DFT results

Calculations on a Mo_Fe center in L12 Ni3Fe [Pm-3m] (dopant: Mo, 11.1%) with PBEsol+DMFT yield a largest long-lived d-shell local moment in the paramagnetic state of 2.580 μ_B and a largest instantaneous d-electron local moment of 2.781 μ_B.
Calculations on an isolated sheet of MnCoS2 (manganese cobalt sulfide) [P-4m2] (2 layers thick) with PBEsol+DMFT yield a largest long-lived d-shell local moment in the paramagnetic state of 0.784 μ_B, a largest instantaneous d-electron local moment of 2.171 μ_B and a mass enhancement factor of 1.745.
With PBEsol+DMFT, we obtain for a Fe_P center in chalcopyrite-type CuPN2 (site fraction 1/8) a largest long-lived d-shell local moment in the paramagnetic state of 4.103 μ_B and a largest instantaneous d-electron local moment of 4.210 μ_B.
With PBEsol+DMFT, we obtain for CrIr5 intermetallic [Cmmm] a largest long-lived d-shell local moment in the paramagnetic state of 0.668 μ_B, a largest instantaneous d-electron local moment of 2.120 μ_B and a mass enhancement factor of 1.255.
Calculations on NbFe4B2 [Cmmm] with PBEsol+DMFT yield a largest long-lived d-shell local moment in the paramagnetic state of 0.337 μ_B, a largest instantaneous d-electron local moment of 1.800 μ_B and a mass enhancement factor of 1.454.
With PBEsol+DMFT, we obtain for a Co_Au center in Au [Im-3m] (dopant: Co, 6.25%) a largest long-lived d-shell local moment in the paramagnetic state of 1.921 μ_B and a largest instantaneous d-electron local moment of 1.995 μ_B.
With PBEsol+DMFT, we obtain for the (101) surface of NbCrN [P4/nmm] (8.3 Å film) a largest long-lived d-shell local moment in the paramagnetic state of 1.322 μ_B, a largest instantaneous d-electron local moment of 2.494 μ_B and a mass enhancement factor of 1.652.
Calculations on a Zn_Fe center in NbFe2 intermetallic [Fd-3m] (site fraction 1/16) with PBEsol+DMFT yield a largest long-lived d-shell local moment in the paramagnetic state of 0.665 μ_B and a largest instantaneous d-electron local moment of 1.909 μ_B.
Calculations on Mn4GaGe3 [R3] with PBEsol+DMFT yield a largest long-lived d-shell local moment in the paramagnetic state of 1.413 μ_B and a largest instantaneous d-electron local moment of 2.361 μ_B.
Calculations on a neutral Vac_O center (site 3 of 4) in Mg7NiO8 (magnesium nickel oxide) [P4/mmm] (32 atoms/cell) with PBEsol+DMFT yield a largest long-lived d-shell local moment in the paramagnetic state of 1.890 μ_B and a largest instantaneous d-electron local moment of 1.919 μ_B.
With PBEsol+DMFT, we obtain for a Na_Zr center in L12 ZrRh3 (site fraction 1/8) a largest long-lived d-shell local moment in the paramagnetic state of 0.098 μ_B and a largest instantaneous d-electron local moment of 1.250 μ_B.
With PBEsol+DMFT, we obtain for the (001) surface of LaTiO3 (lanthanum titanium oxide) [C2/m] (11.7 Å thick layer) a largest long-lived d-shell local moment in the paramagnetic state of 0.127 μ_B and a largest instantaneous d-electron local moment of 1.251 μ_B.
Calculations on Mn3FeC4 [Pmm2] with PBEsol+DMFT yield a largest long-lived d-shell local moment in the paramagnetic state of 1.102 μ_B, a largest instantaneous d-electron local moment of 2.181 μ_B and a mass enhancement factor of 2.319.
With PBEsol+DMFT, we obtain for a Fe_Rh center in skutterudite RhP3 (site fraction 1/8) a largest long-lived d-shell local moment in the paramagnetic state of 0.160 μ_B and a largest instantaneous d-electron local moment of 1.525 μ_B.
Calculations on the (0001) surface of Fe6ZrGe4 [R-3m] (13.1 Å film) with PBEsol+DMFT (remark: not the ground state) yield a largest long-lived d-shell local moment in the paramagnetic state of 1.996 μ_B, a largest instantaneous d-electron local moment of 2.460 μ_B and a mass enhancement factor of 4.150.
Calculations on a neutral Te_i center in BaCuCrTe3 (barium copper chromium telluride) [P2_1/m] (24 atoms/cell) with PBEsol+DMFT yield a largest long-lived d-shell local moment in the paramagnetic state of 3.454 μ_B and a largest instantaneous d-electron local moment of 3.646 μ_B.
With PBEsol+DMFT, we obtain for Hf3Mn8Al intermetallic [P3m1] a largest long-lived d-shell local moment in the paramagnetic state of 0.750 μ_B and a largest instantaneous d-electron local moment of 2.155 μ_B.
With PBEsol+DMFT, we obtain for Fe8Ga intermetallic [I4/mmm] a largest long-lived d-shell local moment in the paramagnetic state of 2.048 μ_B and a largest instantaneous d-electron local moment of 2.486 μ_B.
With PBEsol+DMFT, we obtain for Nb2Co12P7 (niobium cobalt phosphide) [P-6] a largest long-lived d-shell local moment in the paramagnetic state of 0.382 μ_B and a largest instantaneous d-electron local moment of 1.739 μ_B.
With PBEsol+DMFT, we obtain for CsCo2P2 [I4/mmm] a largest long-lived d-shell local moment in the paramagnetic state of 0.080 μ_B, a largest instantaneous d-electron local moment of 1.391 μ_B and a mass enhancement factor of 1.216.
Calculations on A15 Fe with PBEsol+DMFT yield a largest long-lived d-shell local moment in the paramagnetic state of 1.862 μ_B and a largest instantaneous d-electron local moment of 2.413 μ_B.
Calculations on the VGeSb (100) surface [P4/nmm] (3.6 Å thick layer) with PBEsol+DMFT yield a largest long-lived d-shell local moment in the paramagnetic state of 2.061 μ_B and a largest instantaneous d-electron local moment of 2.660 μ_B.
Calculations on the (101) surface of Cu2CoBr4 [I-42m] (9.9 Å film) with PBEsol+DMFT yield a largest long-lived d-shell local moment in the paramagnetic state of 2.898 μ_B and a largest instantaneous d-electron local moment of 2.919 μ_B.
With PBEsol+DMFT, we obtain for VFeCoGa [F-43m] a largest long-lived d-shell local moment in the paramagnetic state of 0.594 μ_B and a largest instantaneous d-electron local moment of 1.801 μ_B.